Calculated properties

monoclinic La₄YTe₇ in Cm, No. 8, (001) surface plane by DFT (r2SCAN) (remark: on the first side of (001), O next to La, H to La and Te) -> r2SCAN H₂O* dissociation barrier 0.90 eV, final-state energy for H₂O dissociation onto adjacent sites (r2SCAN) -0.61 eV, energy of the H₂O dissociation transition state with the r2SCAN functional -0.139 eV